PBEsol predicts that a (1 1 0)-oriented Zr4NbPd3 surface (P4/mmm, #123) (7.2 Å film) has a density of states N(E) averaged over approximately E_F ± 0.2 eV of 1.335 states/eV per atom.
PBEsol predicts that Ir2Cu3 (R-3m, #166) has an elastic stiffness constant C33 of 373.5 GPa, an elastic stiffness constant C44 of 84.88 GPa, a ν (Hill average) of 0.296, a polycrystalline P-wave velocity of 5.072 km s⁻¹, an aggregate shear-wave velocity V_S of 2.728 km s⁻¹ and a Θ_D (elastic) of 388.5 K.
GW (G₀W₀@r2SCAN) gives Li4HF3 (Pm-3m, #221) a theoretical widest band gap in the vicinity of the Fermi level of 11.24 eV and a theoretical E_LUMO − E_HOMO of 11.24 eV.
r2SCAN predicts that the (11-20) surface of MoAlN2 (P3m1) (9.0 Å film) has an E_surf of 1.17 J m⁻².
PET-OMat-S (machine-learned potential) gives RhCuNi2Pd2 (I4mm, #107) a heat of formation of 0.01 eV/atom.
HSE06@PBE gives a (0 1 0)-oriented TaNbO5 surface (P2_1/m, #11) (7.7 Å film) an ionization energy of 7.69 eV.
BEEF-vdW predicts that Pt_Pd (next to 2 Ge and 9 Pd) in Pd5Ge (C2/m, #12) (1 in 30) (remark: doubtful: it includes the strain energy of another functional's geometry) has an energy of substitution of 0.12 eV.
PBEsol gives Rb2K2LiAgAs2 (P-1) (remark: doubtful) a directionally averaged hole effective mass (harmonic mean) of 3.554 m_e.
BLYP predicts that a (11-20)-oriented Ru2Co surface (P-6m2, #187) (4.0 Å film) has a density of states N(E) averaged over approximately E_F ± 0.2 eV of 1.567 states/eV per atom, a spin polarization around the Fermi energy of -6.31 % and a maximum site-projected spin moment of 1.718 μB.
PET-OMAD-S (machine-learned potential) gives In substituting for Sn (site 1 of 3) in Bi2Sn3As6 (Cm) (1 in 9) an energy of substitution of 0.03 eV.
r2SCAN predicts that a neutral Sr vacancy in Ba3SrPt3 (R-3) (28-atom cell) has a density of states N(E) averaged over approximately E_F ± 0.4 eV of 0.495 states/eV per atom.
HSE06 gives the (100) surface of BiPO4 (Cmcm) (3.5 Å film) an average nearest-neighbor distance ⟨d_NN⟩ of 1.645 Å, a slab thickness d between the centres of the outermost atoms of 2.411 Å and a closest atom–atom distance of 1.528 Å.